Calculated properties

Crystal  Space group  Functional  Computed band gap [eV]  observed
CuAl2O4  I4_1/amd  r2SCANh  2.10  -
Ba2ZnIrO6  R-3m  HSE06  1.90  -
ScF3  P-3m1  DD-r2SCANH  11.11  -
Ba4Mn2Ti2O11  P4_2/mmc  r²SCAN  0.06  -
Zr2Ge3  Pmmn  r²SCAN  0.00  -
defect chalcopyrite ZnGa2Se4  I-4  HSE06  2.49  band gap 2.2 eV (defect chalcopyrite, 298 K, approximate)
Mg3Al3N5  P21/c  HSE06  3.40  -
Sc2Ir5SnB2  P4/mbm  HSE06  0.00  -